Calculated properties

sodium carbonate (C2/m) | rSCAN (remark: doubtful: it includes the strain energy of another functional's geometry) | formation energy -1.88 eV/atom [expt.: formation enthalpy -1129.2 kJ/mol (monoclinic, 298 K)]
Ba3ZrPb2O9 (P-3m1) | MACE-MPA-0 (machine-learned potential) | formation energy -2.36 eV/atom
Li3AlGa2S3Se3 (Cm) | LDA (remark: doubtful: it includes the strain energy of another functional's geometry) | formation energy -0.99 eV/atom
CSiO4 (P-6m2) | LDA | formation energy -1.96 eV/atom
Ba2AlTaO6 (P4/mmm) | GGA-PBEsol (remark: doubtful: it includes the strain energy of another functional's geometry) | formation energy -3.02 eV/atom
tantalum dioxybromide (P4/mmm) | LDA (remark: doubtful: it includes the strain energy of another functional's geometry) | formation energy -2.43 eV/atom
Ba2TaSnO6 (P4/mmm) | r²SCAN | formation energy -2.83 eV/atom
TiMoS2Se2 (P-6m2) | r²SCAN (remark: doubtful: it includes the strain energy of another functional's geometry) | formation energy -1.03 eV/atom
InVO4 (Cmmm) | GGA-PBEsol (remark: doubtful: it includes the strain energy of another functional's geometry) | formation energy -1.93 eV/atom
Fe3Co3S8 (R-3m) | LDA (remark: doubtful: it includes the strain energy of another functional's geometry) | formation energy -0.67 eV/atom
CSi3 (Cm) | r²SCAN (remark: doubtful: it includes the strain energy of another functional's geometry) | formation energy 0.47 eV/atom
spinel ZnNi2O4, ferromagnetic | r²SCAN (remark: doubtful: it includes the strain energy of another functional's geometry) | formation energy -1.28 eV/atom
Hf3W3CN5 (P3m1) | PET-OMat-S (machine-learned potential) | formation energy -0.80 eV/atom
NbMo2CN2 (P-6m2) | GGA-PBEsol | formation energy -0.77 eV/atom
elpasolite-type Cs2AgInF6 | GGA-PBEsol | formation energy -2.36 eV/atom
Sr2ZrPbO6 (Fm-3m) | GGA-PBEsol | formation energy -2.53 eV/atom
BaSc2Zr (P-6m2) | GGA-PBE | formation energy 0.28 eV/atom
CdAl2SnO6 (P-6m2) | GGA-PBEsol | formation energy -1.67 eV/atom
In2AlP3 (P3m1) | RPBE (remark: doubtful: it includes the strain energy of another functional's geometry) | formation energy -0.34 eV/atom
ordered InGa0.5Al0.5O3 (P-6m2) | PBE+D3(BJ)-ATM | formation energy -2.03 eV/atom
In4BP5 (Cm) | GGA-PBE | formation energy -0.09 eV/atom
W2SeO9 (Cmmm) | GGA-PBEsol (remark: doubtful: it includes the strain energy of another functional's geometry) | formation energy -1.56 eV/atom
GeSSe (P3m1) | r2SCAN+D3(BJ) | formation energy -0.26 eV/atom
Hf3Sn3N8 (P-6) | PET-OMAD-S (machine-learned potential) | formation energy -0.68 eV/atom